DFT results

When V$_5$O$_{12}$ in No. 5 is calculated with r²SCAN+U, the nearest neighbours (V–O) is 1.63 Å.